First-principles data

PtAgRbF₆ (space group P312, no. 149), O substituting for F, 16.7% O substitution by r2SCAN → lattice constant a 5.738 Å, lattice constant c 5.804 Å, mean distance from the doped site to its nearest neighbour 1.894 Å, change in volume per atom -2.782 %
In₃Y₁₀Te₃ (space group P6̄2m, no. 189) by r2SCAN+D3(BJ)-ATM → density of states within about 0.4 eV of the Fermi level 0.694 states/eV per atom
AlIn₂As₃ (space group P3̄m1, no. 164), neutral As vacancy (next to 6 In), periodic cell with 24 atoms by mBEEF (remark: doubtful) → density of states within about 0.4 eV of the Fermi level 0.337 states/eV per atom
Al₂ScB₆ (space group P6/mmm, no. 191), neutral B vacancy, periodic cell with 54 atoms by r2SCAN → density of states within about 0.4 eV of the Fermi level 0.181 states/eV per atom
GaRh₅Mg₂B₂ (space group P4/mbm, no. 127), Pb substituting for Ga, site fraction 1/4 by r2SCAN → lattice constant a 9.417 Å, lattice constant c 2.926 Å, mean distance from the doped site to its 8 nearest neighbours 2.669 Å, change in volume per atom 2.319 %
Bi₄Se₃SCl₄ (space group Pm, no. 6) by PET-OMat-S+D3(BJ) (machine-learned potential) (remark: doubtful: the cell and its end members may not have kept one structure) → energy of mixing from BiSCl and BiSeCl in the Pnma structure 3.585 meV/atom
CrW₃V₄(110) surface (space group P4/mmm, no. 123), t_film = 4.3 Å by r2SCAN+rVV10 → work function 4.83 eV
AlScCl₆ (space group R3, no. 146) by LAK (remark: doubtful: it includes the strain energy of another functional's geometry) → formation energy -2.15 eV/atom
MnScSi(100) surface (space group P4/nmm, no. 129), t_film = 9.4 Å by r2SCAN → computed band gap 0.00 eV
SnAuAs (space group P1, no. 1) by HSE06 → computed widest gap near the Fermi level 0.270 eV, computed gap between filled and empty levels 0.270 eV
Ca₃STe₂(101̄0) surface (space group P6₃/mmc, no. 194), t_film = 7.3 Å by PBEsol+D3(BJ) (remark: doubtful: the cells may differ in a second way, such as a distortion that only some of them made, so their differences needn't come from the stated change) → computed smallest direct gap 0.327 eV
Fe₂MnScC (space group P4/mmm, no. 123) by PBEsol+DMFT → largest lasting moment of a d shell in the paramagnet 1.362 μB, largest instantaneous moment of a d shell 2.253 μB